DFT results

r2SCANh gives HgMg2ZnS2Se2 [Amm2] (remark: doubtful: it includes the strain energy of another functional's geometry) an enthalpy of mixing ΔH_mix from the Amm2 end members HgZn3S2Se2 and HgMg3S2Se2 of 9.734 meV atom⁻¹.